DFT results

WMo$_{10}$ in C2/m, #12 / r²SCAN+SOC / near-Fermi-level density of states (DOS, window half-width ≈ 0.4 eV): 0.584 states/eV per atom
Zr$_6$AlTe$_2$ in P31m, #157, Te-site P (P$_\text{Te}$), site fraction 1/6 / r2SCAN meta-GGA / near-Fermi-level density of states (DOS, window half-width ≈ 0.4 eV): 0.646 states/eV per atom
K$_2$NaSbO$_4$ in I$\bar{4}$, #82, (100) facet, thickness t = 6.1 Å / DFT-LDA / conduction band minimum below the vacuum level: 2.90 eV
SrCaSb in I4/mmm, #139, (100) facet, thickness t = 9.7 Å / HSE06 hybrid DFT / theoretical E$_g$: 0.34 eV
PtPd$_8$Sn$_2$ in Immm, #71 / MACE-MPA-0 (machine-learned potential) (remark: without LO-TO splitting) / ω$_{max}$(Γ): 189 cm^-1
Sr$_4$SbAsBr$_2$ in I$\bar{4}$m2, #119 / DFT (PBEsol) / bulk modulus B$_0$: 29 GPa
Hg₁₀SSeTe₈ in P1, triclinic, P(Te) center (site 7 of 8), 1 in every 16 substituted / HSE06 hybrid DFT (remark: doubtful: it includes the strain energy of another functional's geometry) / ΔE$_{sub}$: 1.33 eV
Li$_2$ZnSi in F$\bar{4}$3m, #216, (110) facet, thickness t = 4.2 Å / optPBE-vdW (remark: doubtful: it includes the strain energy of another functional's geometry) / surface energy per unit area: 0.73 J m-2
TiSiC$_2$ in P6$_3$mc, #186, Si-site Sb (Sb$_\text{Si}$), site fraction 1/8 / r2SCAN meta-GGA / unit-cell parameter a: 3.250 Å / lattice constant c: 10.53 Å / ⟨d⟩ from the doped site to its 4 NNs: 2.113 Å / relative change in volume per atom: 2.953 %
Ca$_2$MgZn$_4$Al$_3$ in P$\bar{4}$m2, #115 / r2SCAN meta-GGA / near-Fermi-level density of states (DOS, window half-width ≈ 0.4 eV): 0.406 states/eV per atom
Ca$_5$GaGe$_2$ in I4/mcm, #140, neutral Ge-on-Ga antisite (Ge$_\text{Ga}$), 32-atom supercell, elemental reference states / r2SCAN meta-GGA / formation enthalpy: -0.89 eV
MgAs$_2$ in Cmce, #64 / HSE06 hybrid DFT / theoretical E$_g$: 0.47 eV
MoReS$_4$ in Cm, #8, freestanding sheet, 2-layer slab / vdW-DF-C09 / conduction band minimum below the vacuum level: 4.59 eV
Na$_2$H$_6$PtO$_6$ in P$\bar{3}$, #147, Na-site Sr (Sr$_\text{Na}$), doped with 25% strontium / r²SCAN+D3(BJ) / net μ$_{spin}$ per cell: 1 μB / maximum local spin moment: 0.610 μB
Zr4CoAg in P4/mcc, Nb substituting for Zr, 1 in 16 / r2SCAN meta-GGA / ΔE$_{sub}$: 0.45 eV
Sc$_2$RhPd in Immm, #71 / HSE06 hybrid DFT / average volume per atom: 17.2 Å^3/atom
Cs$_2$AgBiCl$_6$ double perovskite, Ag-site Pb (Pb$_\text{Ag}$), site fraction 1/4 / r2SCAN meta-GGA (remark: doubtful) / ΔE$_{sub}$: 0.68 eV
ordered W$_{0.5}$Mo$_{0.5}$Pd$_2$ in P4/mmm, #123 / HSE06 hybrid DFT / near-Fermi-level density of states (DOS, window half-width ≈ 0.4 eV): 0.588 states/eV per atom
YScSb in P4/nmm, #129, (100) facet, thickness t = 8.6 Å / HSE06 hybrid DFT (remark: doubtful: it includes the strain energy of another functional's geometry) / surface energy per unit area: 1.22 J m-2
TaFe$_4$Au in F$\bar{4}$3m, #216, neutral missing Ta atom (v$_\text{Ta}$), 24-atom supercell, elemental reference states / PET-OMat-S (machine-learned potential) / formation enthalpy: 3.63 eV
Hf$_2$SnS$_6$ in P$\bar{3}$1m, #162, freestanding sheet, 1 layer thick / PET-OMat-S+D3(BJ) (machine-learned potential) / cleaving energy: 0.36 J m-2
Ca$_3$Sn$_5$GeP$_6$ in Cm, #8 / PET-OMat-S (machine-learned potential) (remark: doubtful: it includes the strain energy of another functional's geometry) / enthalpy of formation: -0.52 eV per atom
Ta4AuSiC2 in P-6m2 / r2SCAN meta-GGA / near-Fermi-level density of states (DOS, window half-width ≈ 0.2 eV): 0.381 states/eV per atom
CsNaTiO$_3$ in Cmcm, #63, O-site H (H$_\text{O}$) (6-fold site), site fraction 1/18 / HSE06 hybrid DFT / ΔE$_{sub}$: 4.91 eV
Ru$_4$RhAl$_5$, film, in (110) orientation,, ≈9-Å-thick layer, film plane {310} in the underlying cubic frame, outermost Al exchanged for Ga / vdW-DF3-opt1 / near-Fermi-level density of states (DOS, window half-width ≈ 0.2 eV): 0.864 states/eV per atom
Y4Au5In in P4/mmm / PET-MAD-S 1.6 (machine-learned potential) / bulk modulus B$_0$: 74 GPa
Ta$_5$W$_2$ in R$\bar{3}$m, #166, neutral missing W atom (v$_\text{W}$), 28-atom host supercell, W-rich regime / PET-OMAD-S (machine-learned potential) / formation enthalpy: 2.94 eV
Co5NiAl6 in P2/m / HSE06 hybrid DFT / near-Fermi-level density of states (DOS, window half-width ≈ 0.4 eV): 0.287 states/eV per atom
NbPt$_2$ in Immm, #71 / MS1 / near-Fermi-level density of states (DOS, window half-width ≈ 0.4 eV): 0.528 states/eV per atom
Ni2Cu4Al in R3m, (11-20) surface, 3.8 Å film / r2SCAN meta-GGA (remark: doubtful) / spin polarization P close to the Fermi level: -35.50 %
Ir3Al4 in R-3m / HSE06 hybrid DFT (remark: doubtful: it includes the strain energy of another functional's geometry) / enthalpy of formation: -1.00 eV per atom
CdCN2 in R-3m, Ge substituting for N, 1 in 16 / r²SCAN+rVV10 / net μ$_{spin}$ per cell: 0.996 μB / maximum local spin moment: 0.087 μB